{"formula": "wet-etch hydrolysis of the Si-O bond of Si(CF₃)(OH)₂-OSiH₃ by water with H₃PO₄ as helper (cluster stand-in for a low-k film or silane monolayer)", "case": "3 further explicit waters, etchant at 1 mol/L, associative path", "xc": "LC-ωPBE-D3(BJ)/SMD//B3LYP-D4", "remark": "this method missed its lab check", "Gibbs free energy of activation ΔG‡ at 25 °C for the greatest climb from the reactants or any previously reached minimum [kJ mol⁻¹]": 52.8, "log10 of the Eyring rate constant per bond (s⁻¹) at 25 °C and 1 M etchant": 3.5}
{"formula": "Si-N bond breaking by acid hydrolysis (H₃O⁺ in water, Si3N4 cluster model Si(NH₂)₂(OH)-NHSiH₃)", "case": "2 further explicit waters, etchant at 1 mol/L, associative path", "xc": "PBE0-D3(BJ)/SMD//B3LYP-D4", "remark": "this method missed its lab check; probably overstates the barrier, as another protonated group would leave first; ωB97M-V's Si-N barriers are far below those from measured etch rates", "Gibbs free energy of activation ΔG‡ at 25 °C for the greatest climb from the reactants or any previously reached minimum [kJ mol⁻¹]": 55.5, "log10 of the Eyring rate constant per bond (s⁻¹) at 25 °C and 1 M etchant": 3.1}
{"formula": "aluminum silicate model compound SiF₃-OAl(OH)₂(H₂O) undergoing Si–O cleavage by HF₂⁻ in aqueous medium", "case": "3 further explicit waters, etchant at 1 mol/L, associative path", "xc": "r2SCAN-D4/SMD//B3LYP-D4", "remark": "this method missed its lab check; another path, with a much lower barrier, may be taken instead; the metal has fewer neighbors than in many solids, so may react far more easily than its film; the metal may hold too few waters; forms with a further bridge, which can be much lower, were left out", "Gibbs free energy of activation ΔG‡ at 25 °C for the greatest climb from the reactants or any previously reached minimum [kJ mol⁻¹]": 43.6, "log10 of the Eyring rate constant per bond (s⁻¹) at 25 °C and 1 M etchant": 5.2}
{"formula": "the aqueous oxidation of the Ge-Si bond of GeH(OH)2-SiH3 (a cluster model of SiGe) by H2O2 with NH3", "case": "3 further explicit waters, etchant at 1 mol/L, its parts already together, multistep oxidation", "xc": "ωB97M-V/C-PCM//B3LYP-D4", "remark": "this method missed its lab check; ωB97M-V's barriers for Ge and SiGe are far above those from measured etch rates", "Gibbs free energy of activation ΔG‡ at 25 °C for the greatest climb from the reactants or any previously reached minimum [kJ mol⁻¹]": 50.3, "log10 k (Eyring, per bond, k in s⁻¹, 25 °C, 1 M preassociated etchant)": 4.0}
{"formula": "aqueous-phase Si–Br bond breaking by F⁻ attack on a Si(SiH₃)₃–Br cluster representing silicon after halogen etching", "case": "no further explicit waters, etchant at 1 mol/L, direct path with no adduct", "xc": "PBE0-D3(BJ)/SMD//B3LYP-D4", "remark": "this method missed its lab check; rough, as its top isn't a saddle; with so few waters the barrier may be far off", "Gibbs free energy of activation ΔG‡ at 25 °C for the greatest climb from the reactants or any previously reached minimum [kJ mol⁻¹]": 22.9, "log10 of the Eyring rate constant per bond (s⁻¹) at 25 °C and 1 M etchant": 8.8}
{"formula": "the aqueous cleavage of the Mo-O bond of MoO2(OH)-OMoO2OH (a cluster model of MoO3) by two HF", "case": "3 further explicit waters, etchant at 1 mol/L, its parts already together, an alternative to the lowest path found, a path on which the metal first binds the new group", "xc": "ωB97M-V/SMD//B3LYP-D4", "remark": "this method missed its lab check; the metal has fewer neighbors than in many solids, so may react far more easily than its film; the metal may hold too few waters; ωB97M-V's barriers on metals are below measured ones; forms with a further bridge, which can be much lower, were left out", "Gibbs free energy of activation ΔG‡ at 25 °C for the greatest climb from the reactants or any previously reached minimum [kJ mol⁻¹]": 24.4}
{"formula": "the aqueous cleavage of the Ge-Ge bond of Ge(OH)F2-GeH3 (a cluster model of germanium) by F⁻", "case": "3 further explicit waters, etchant at 1 mol/L, an alternative to the lowest path found, associative path", "xc": "LC-ωPBE-D3(BJ)/SMD//B3LYP-D4", "remark": "this method missed its lab check; the vibrations don't confirm a saddle; ωB97M-V's barriers for Ge and SiGe are far above those from measured etch rates", "Gibbs free energy of activation ΔG‡ at 25 °C for the greatest climb from the reactants or any previously reached minimum [kJ mol⁻¹]": 159.1}
{"formula": "H₃O⁺-assisted hydrolysis of Cd(OH)(H₂O)₂–SH (a cluster mimicking CdS) at the Cd–S bond in water", "case": "3 further explicit waters, etchant at 1 mol/L, hydrolysis", "xc": "ωB97M-V/SMD//B3LYP-D4", "remark": "this method missed its lab check; the metal has fewer neighbors than in many solids, so may react far more easily than its film; the metal may hold too few waters; ωB97M-V's barriers on metals are below measured ones", "Gibbs free energy of activation ΔG‡ at 25 °C for the greatest climb from the reactants or any previously reached minimum [kJ mol⁻¹]": 53.2, "log10 of the Eyring rate constant per bond (s⁻¹) at 25 °C and 1 M etchant": 3.5}